Computed values

LaMn$_{2}$GeC (Cmcm) by r²SCAN → lanthanum 5d occupation number per atom 2.2, lanthanum 4f occupation number per atom 0.2, lanthanum 4f band centre (filled states only, Fermi level at zero) -1.66 eV, manganese 3d occupation number per atom 5.6, manganese 3d band centre (filled states only, Fermi level at zero) -2.68 eV, germanium 4s occupation number per atom 1.5